tetragonal Co3GeO4 [I-42m, No. 121] / DFT-HSE06 (remark: doubtful: it includes the strain energy of another functional's geometry) / enthalpy of formation: -1.20 eV/atom
Mg2ZnO3 [I4/mmm], +0.5% biaxial strain in the (100) plane / DFT-PBEsol (remark: without LO-TO splitting) / highest optical phonon frequency at Γ: 552 1/cm
PtSiCSn [Pmm2] / mBEEF / optical reflectance for 589 nm light: 59.53 % / 589 nm refractive index: 2.252 / extinction coefficient k at 589 nm: 3.418 / 193 nm refractive index: 1.798 / extinction coefficient k at 193 nm: 1.789
MgSnO3 [R32] / HSE06@PBE / computed VBM–CBM gap: 3.95 eV; vs observed: MgSnO3 (phase not stated): optical gap 3.38 eV (film, direct allowed, spray-deposited from 1:1 Mg:Sn solution, annealed at 500 C, Tauc plot)